First-principles data

Compound & Case & Functional & Remark & Result \\
\hline
a-InGaZnO$_{4}$ obtained at a quenching rate of 3 K ps⁻¹ & O atom (bonded to 2 In, 1 Ga and 1 Zn; 3.03 Å from the defect) at an O vacancy holding one H (charge -1; as H on metal; the missing O was bonded to 1 In, 1 Ga and 2 Zn; nearest metals Ga at 1.7 Å, Zn at 1.9 Å, In at 2.4 Å, Zn at 2.5 Å and Ga at 3.5 Å) & r2SCAN & such values missed their lab check; a learned potential made the glass; it may ionize in a larger cell; metals trap two of the electrons, and in HSE06 such forms are almost never as stable as charge +1 & ¹⁷O QCC (C_Q) -2.09 MHz; η$_{Q}$ 0.75 \\
amorphous Ga-Zn oxide (Ga:Zn = 5:1) & O atom (bonded to 2 Ga; 2.74 Å from the defect) at interstitial H (charge -1; as H on metal; nearest metals Ga at 1.6 Å, Ga at 2.5 Å, Ga at 2.8 Å, Ga at 3.0 Å and Ga at 3.3 Å) & r2SCAN & such values missed their lab check; a learned potential made the glass; usually not the lowest form at this charge; the sign means little, as η is near 1 & ¹⁷O QCC (C_Q) -5.26 MHz; η$_{Q}$ 0.92 \\
In-Ga-Zn oxide (amorphous, 4:1:1 metal atomic ratio) & O atom (bonded to 3 In and 1 Ga; 3.10 Å from the defect) at interstitial H (charge +1; as a hydroxyl; nearest metals In at 2.4 Å, In at 2.8 Å, In at 2.8 Å, In at 2.9 Å and Ga at 3.0 Å) & HSE06 on r2SCAN geometries & such values missed their lab check; a learned potential made the glass; the sign means little, as η is near 1 & ¹⁷O QCC (C_Q) 2.67 MHz \\
In-Ga-Zn oxide (amorphous, 1:3:2 metal atomic ratio) & O atom (bonded to 1 In and 2 Ga; 3.06 Å from the defect) at an O vacancy (charge +2; the missing O was bonded to 2 In and 1 Zn; nearest metals In at 2.2 Å, In at 2.5 Å, Zn at 2.7 Å, Ga at 3.4 Å and Ga at 3.5 Å) & HSE06 on r2SCAN geometries & such values missed their lab check; a learned potential made the glass; includes a lasting rearrangement of the glass & ¹⁷O QCC (C_Q) 4.46 MHz \\
In-Ga-Zn oxide (amorphous, 2:1:1 metal atomic ratio) & O atom (bonded to 2 In and 2 Zn at 1.95 to 2.21 Å), pristine structure from quench run 5 & HSE06 on r2SCAN geometries & such values missed their lab check; a learned potential made the glass & ¹⁷O QCC (C_Q) 1.04 MHz \\
amorphous In-Ga oxide (In:Ga = 1:2) & O atom (bonded to 1 In and 2 Ga; 4.00 Å from the defect) at an O vacancy holding one H (charge -1; as H on metal; the missing O was bonded to 4 Ga; nearest metals Ga at 1.7 Å, Ga at 2.0 Å, Ga at 2.2 Å, Ga at 2.2 Å and Ga at 3.3 Å) & LAK on r2SCAN geometries & such values missed their lab check; a learned potential made the glass; it may ionize in a larger cell; metals trap two of the electrons, and in HSE06 such forms are almost never as stable as charge +1 & ¹⁷O QCC (C_Q) 4.05 MHz \\
non-crystalline Ga$_{2}$O$_{3}$ & O atom (bonded to 3 Ga; 2.42 Å from the defect) (the lower in coupling of 2 such) at an O vacancy holding one H (charge -1; as H on metal; the missing O was bonded to 3 Ga; nearest metals Ga at 1.3 Å, Ga at 1.8 Å, Ga at 2.5 Å, Ga at 3.0 Å and Ga at 3.1 Å) & LAK on r2SCAN geometries & such values missed their lab check; a learned potential made the glass; metals trap two of the electrons, and in HSE06 such forms are almost never as stable as charge +1 & ¹⁷O QCC (C_Q) 3.70 MHz \\
amorphous In-Ga-Zn oxide (In:Ga:Zn = 2:1:2) & O atom (bonded to 1 In and 3 Ga at 1.86 to 2.24 Å), defect-free, quenched sample 2 & LAK on r2SCAN geometries & such values missed their lab check; a learned potential made the glass & ¹⁷O QCC (C_Q) -1.96 MHz \\
In-Ga-Zn oxide (amorphous, 1:4:1 metal atomic ratio) & O atom (bonded to 1 In and 2 Ga at 1.90 to 2.14 Å), pristine structure from quench run 2 & HSE06 on r2SCAN geometries & such values missed their lab check; a learned potential made the glass & ¹⁷O QCC (C_Q) 3.59 MHz \\
In-Ga-Zn oxide (amorphous, 4:2:3 metal atomic ratio) & O atom (bonded to 3 In and 1 Zn at 1.92 to 2.22 Å), pristine structure from quench run 5 & HSE06 on r2SCAN geometries & such values missed their lab check; a learned potential made the glass & ¹⁷O QCC (C_Q) 2.45 MHz \\
In-Ga-Zn oxide (amorphous, 5:1:6 metal atomic ratio) & O atom (bonded to 3 In and 1 Zn; 3.32 Å from the defect) at an O vacancy holding one H (charge +1; as H on metal; the missing O was bonded to 2 In and 2 Zn; nearest metals Zn at 2.0 Å, In at 2.3 Å, Zn at 2.4 Å, In at 2.5 Å and Zn at 2.9 Å) & r2SCAN & such values missed their lab check; a learned potential made the glass & ¹⁷O QCC (C_Q) -2.26 MHz; η$_{Q}$ 0.55 \\
amorphous indium gallium oxide with an atomic In:Ga ratio of 1:1 & O atom (bonded to 2 In and 1 Ga at 1.86 to 2.11 Å), pristine structure from quench run 3 & r2SCAN with semicore states & such values missed their lab check; a learned potential made the glass & ¹⁷O QCC (C_Q) 5.60 MHz \\
In-Ga-Zn oxide (amorphous, 5:1:3 metal atomic ratio) & O atom (bonded to 3 In; 3.22 Å from the defect) at interstitial H (charge -1; as a hydroxyl; nearest metals Ga at 2.4 Å, In at 2.4 Å, In at 2.7 Å, Ga at 2.9 Å and In at 2.9 Å) & LAK on r2SCAN geometries & such values missed their lab check; a learned potential made the glass; the structure isn't a minimum in HSE06; metals trap two of the electrons, and in HSE06 such forms are almost never as stable as charge +1; includes a lasting rearrangement of the glass & ¹⁷O QCC (C_Q) 5.36 MHz \\
amorphous Ga-Zn oxide (Ga:Zn = 1:5) & O atom (bonded to 4 Zn; 2.87 Å from the defect) at an O vacancy (charge 0; the missing O was bonded to 4 Zn; nearest metals Zn at 1.5 Å, Zn at 1.7 Å, Zn at 2.0 Å, Zn at 2.1 Å and Zn at 2.8 Å) & LAK on r2SCAN geometries & such values missed their lab check; a learned potential made the glass & ¹⁷O QCC (C_Q) 1.70 MHz \\
In-Ga-Zn oxide (amorphous, 3:1:2 metal atomic ratio) & O atom (bonded to 2 In and 1 Ga; 3.73 Å from the defect) at an O vacancy (charge +2; the missing O was bonded to 3 In; nearest metals In at 2.1 Å, In at 2.2 Å, In at 2.6 Å, In at 2.7 Å and Zn at 3.6 Å) & HSE06 on r2SCAN geometries & such values missed their lab check; a learned potential made the glass & ¹⁷O QCC (C_Q) 5.04 MHz \\
amorphous indium gallium oxide with an atomic In:Ga ratio of 1:5 & O atom (bonded to 3 Ga; 2.76 Å from the defect) at interstitial H (charge -1; as a hydroxyl; nearest metals Ga at 2.5 Å, In at 2.5 Å, Ga at 2.5 Å, Ga at 2.8 Å and In at 2.9 Å) & r2SCAN & such values missed their lab check; a learned potential made the glass; metals trap two of the electrons, and in HSE06 such forms are almost never as stable as charge +1 & ¹⁷O QCC (C_Q) 5.60 MHz; η$_{Q}$ 0.61 \\
amorphous indium zinc oxide with an atomic In:Zn ratio of 1:1 & O atom (bonded to 3 In and 1 Zn; 3.41 Å from the defect) at interstitial H (charge +1; as a hydroxyl; nearest metals Zn at 2.3 Å, Zn at 2.5 Å, In at 2.6 Å, Zn at 2.9 Å and In at 2.9 Å) & r2SCAN & such values missed their lab check; a learned potential made the glass & ¹⁷O QCC (C_Q) -2.02 MHz; η$_{Q}$ 0.24 \\
amorphous indium zinc oxide with an atomic In:Zn ratio of 2:1 & O atom (bonded to 3 In and 1 Zn; 3.58 Å from the defect) at an O vacancy holding one H (charge +1; as H on metal; the missing O was bonded to 3 In; nearest metals In at 1.8 Å, In at 2.1 Å, In at 3.5 Å, In at 3.6 Å and In at 3.6 Å) & HSE06 on r2SCAN geometries & such values missed their lab check; a learned potential made the glass; includes a lasting rearrangement of the glass & ¹⁷O QCC (C_Q) 5.17 MHz \\
In-Ga-Zn oxide (amorphous, 1:1:2 metal atomic ratio) & O atom (bonded to 1 In, 1 Ga and 2 Zn; to 1 In and 3 Zn without the defect; 3.96 Å from the defect) at an O vacancy (charge +2; the missing O was bonded to 2 Ga and 1 Zn; nearest metals Ga at 1.7 Å, Zn at 1.9 Å, Ga at 1.9 Å, Zn at 3.3 Å and In at 3.3 Å) & LAK on r2SCAN geometries & such values missed their lab check; a learned potential made the glass; the structure isn't a minimum in HSE06; includes a lasting rearrangement of the glass & ¹⁷O QCC (C_Q) 1.69 MHz \\
amorphous indium zinc oxide with an atomic In:Zn ratio of 1:3 & O atom (bonded to 2 In and 2 Zn; 2.93 Å from the defect) at an O vacancy holding two H (charge 0; as two H on metals; the missing O was bonded to 1 In and 3 Zn; nearest metals Zn at 2.1 Å, Zn at 2.1 Å, Zn at 2.3 Å, In at 2.3 Å and Zn at 3.2 Å) & r2SCAN & such values missed their lab check; a learned potential made the glass & ¹⁷O QCC (C_Q) -1.06 MHz; η$_{Q}$ 0.60 \\
amorphous In-Ga oxide (In:Ga = 2:1) & O atom (bonded to 3 Ga at 1.90 to 1.97 Å), defect-free, quenched sample 2 & HSE06 on r2SCAN geometries & such values missed their lab check; a learned potential made the glass & ¹⁷O QCC (C_Q) 5.20 MHz \\
non-crystalline In$_{2}$O$_{3}$ & O atom (bonded to 3 In; 3.15 Å from the defect) at an O vacancy (charge +2; the missing O was bonded to 3 In; nearest metals In at 2.2 Å, In at 2.4 Å, In at 2.6 Å, In at 3.2 Å and In at 3.6 Å) & LAK on r2SCAN geometries & such values missed their lab check; a learned potential made the glass & ¹⁷O QCC (C_Q) 5.61 MHz \\